Calculated properties

| formula | symmetry | method | remark | net magnetic moment μ [Bohr magnetons per atom] |
|---|---|---|---|---|
| Sc$_{3}$Cu$_{3}$Sb$_{4}$ (scandium copper antimonide) | I-43d, #220 | DFT-r2SCAN | - | 0.00 |
| YGe3 | Cmcm | DFT-r2SCAN | - | 0.00 |
| NaAu$_{3}$Ga$_{4}$S$_{8}$ (sodium gold gallium sulfide) | P2, #3 | r2SCANh | - | 0.00 |
| Al$_{2}$AgSi$_{2}$As$_{5}$ | C2, #5 | DFT-r2SCAN | - | 0.00 |
| tantalum oxide triiodide | P2$_{1}$/m, #11 | r2SCAN+rVV10 | - | 0.00 |
| SnGeTeSe | P2$_{1}$/m, #11 | r2SCAN+rVV10 | - | 0.00 |
| YScTi$_{2}$B$_{8}$ (yttrium scandium titanium boride) | P6/mmm, #191 | DFT-r2SCAN | - | 0.00 |
| Ca$_{2}$Mn$_{3}$O$_{8}$ (calcium manganese oxide) | R-3m, #166 | DFT-HSE06 | the magnetic order is undecided | 0.69 |
| Hf3GaN | Cmcm | DFT-PBEsol | - | 0.00 |
| ScTa$_{3}$O$_{6}$ (scandium tantalum oxide) | R-3, #148 | DFT-r2SCAN | - | 0.00 |
| lutetium(III) sulfide | R-3c, #167 | r2SCAN+rVV10 | - | 0.00 |
| Sn$_{3}$S$_{4}$ (tin sulfide) | Pm-3m, #221 | DFT-r2SCAN | - | 0.00 |
| Sc$_{2}$Cu$_{2}$Si$_{3}$ (scandium copper silicide) | Cmcm, #63 | DFT-r2SCAN | - | 0.00 |
| Cs2Na3InO4 | P21/c | DFT-r2SCAN | - | 0.00 |
| Rh$_{2}$PdIn$_{3}$Ge$_{4}$ (rhodium palladium indium germanide) | I4/mmm, #139 | DFT-r2SCAN | - | 0.00 |
| intermetallic LiNiGa$_{2}$ | Fm-3m, #225 | DFT-r2SCAN | - | 0.00 |
| intermetallic Ni$_{3}$Rh$_{8}$ | C2/m, #12 | DFT-r2SCAN | - | 0.00 |
| GaTlTeS | Fmmm, #69 | DFT-r2SCAN | - | 0.00 |
| AsP | R3m, #160 | r2SCAN+D4 | - | 0.00 |
| Ca$_{2}$PbZr$_{3}$O$_{9}$ (calcium lead zirconium oxide) | Pnma, #62 | DFT-r2SCAN | - | 0.00 |
| LiBe$_{2}$AlS$_{4}$ (lithium beryllium aluminum sulfide) | Pc, #7 | HSEsol | - | 0.00 |
| CsHgZnF$_{6}$ (cesium mercury zinc fluoride) | P4$_{2}$/mmc, #131 | DFT-r2SCAN | - | 0.00 |
| Mo$_{4}$P$_{3}$Te$_{2}$ | P6$_{3}$/mmc, #194 | r2SCAN+D4 | - | 0.00 |
| intermetallic IrBe$_{2}$ | I4/mmm, #139 | DFT-r2SCAN | - | 0.00 |
| VB$_{2}$AsO$_{8}$ | P-4, #81 | DFT-r2SCAN | - | 0.00 |
| rock-salt indium(II) telluride | - | DFT-PBEsol | - | 0.00 |
| BS | P2/m | DFT-r2SCAN | - | 0.00 |
| CuHgF$_{5}$ (copper mercury fluoride) | C2/c, #15 | r2SCAN+U | - | 0.00 |
| RbCrVO3F3 | Pnma | r2SCAN+U | the magnetic order is undecided | 0.33 |
| YTh$_{2}$H$_{6}$ (yttrium thorium hydride) | I4/mmm, #139 | DFT-r2SCAN | - | 0.00 |
| ScTeSe | C2/m, #12 | DFT-r2SCAN | - | 0.00 |
| CoMn$_{5}$S$_{4}$ (cobalt manganese sulfide) | Pmm2, #25 | DFT-r2SCAN | the magnetic order is undecided | 0.81 |